bixbyite In2O3 (space group Ia-3), P on O's site, charge +2, spin 1/2, about C1 symmetry, nucleus: In with 5 O at 2.09 to 2.22 Å and 1 P at 2.64 Å, 2.64 Å from the atom with the most spin
functional: HSE06
remark: this charge is never the stable one
indium-115 quadrupole coupling constant eQV_zz/h: 133 MHz
asymmetry parameter of the electric-field-gradient (EFG) tensor: 0.49
∫(ρ↑ − ρ↓) dV over the atom's Voronoi cell: 0.029 electrons
local s-channel spin population (PAW-sphere projection): 0.002 electrons
Np↑ − Np↓ in the atom's PAW sphere: 0.008 electrons
d-orbital spin population in the atom's PAW sphere: 0.007 electrons